HISS gives CGe₃Si₃Sn [Cm] an alloy formation enthalpy from the Cm parent compounds SnSi₆C and SnGe₆C of 29.87 meV/atom.